Calculated properties

the RPA on a reaction (on r2SCAN's orbitals) predicts that NiIr (R$\bar{3}$m) has an energy released on reaction with solid S (RPA) of 0.83 eV per S atom.
the RPA on a reaction (on r2SCAN's orbitals) predicts that orthorhombic NiGe (Pnma) (reaction: uptake_S) has an energy released on reaction with solid S (RPA) of 0.68 eV per S atom.
the RPA on a reaction (on r2SCAN's orbitals) gives Fe2P-type Pd$_2$Ge (reaction: uptake_S) an energy released on reaction with solid S (RPA) of 0.30 eV per S atom.
the RPA on a reaction (on r2SCAN's orbitals) gives Ni$_2$B (I4/mcm) (reaction: uptake_S) an energy released on reaction with solid S (RPA) of 0.67 eV per S atom.
the RPA on a reaction (on r2SCAN's orbitals) gives Mn5Fe5Si6 (Amm2) an energy released on reaction with solid S (RPA) of 1.92 eV per S atom.
the RPA on a reaction (on r2SCAN's orbitals) gives NiTe$_2$ (Fd$\bar{3}$m) (reaction: uptake_S) an energy released on reaction with solid S (RPA) of 0.27 eV per S atom.
the RPA on a reaction (on r2SCAN's orbitals) gives Pd$_6$Sn$_2$Ge (P$\bar{6}$) an energy released on reaction with solid S (RPA) of 0.40 eV per S atom.
the RPA on a reaction (on r2SCAN's orbitals) predicts that NiCo$_3$Te$_8$ (P$\bar{3}$m1) (reaction: uptake_S) has an energy released on reaction with solid S (RPA) of 0.42 eV per S atom.